Task: estimate the r²SCAN+rVV10 result for Gd in place of Hf paired with a vacancy of O at the 180° domain wall on (010) in polar orthorhombic (Pca21) HfO2 (with the tetragonal pattern kept and the polar layers in register, charge +1, defect at (0, 0, 0) and (0.25, -0.25, -0.25) of the non-polar parent's cell, 3-fold O site, one defect per 53 Å² of wall) (remark: the defect changes its form as the wall passes).
Answer: shortest bond distance around Gd in the more stable domain 2.20 angstrom and q_Bader(Gd) in the preferred domain 2.17 e